Simulation summary

Within PET-OMat-S (machine-learned potential), the (11-20) facet of CuInSn (R-3m, rhombohedral) (film thickness 6.7 Å) is found to have a surface energy σ of 0.52 J/m2.
Within RS-DDH, Pd substituting for Al in β-Al2TiO5 (Cmcm) (12.5% Pd) is found to have a computed largest spacing between adjacent energy levels near the Fermi level of 3.624 eV, a computed HOMO-LUMO gap of 3.624 eV, a net spin magnetisation per cell of 1 μB and a maximum atom-resolved spin moment of 0.637 μB.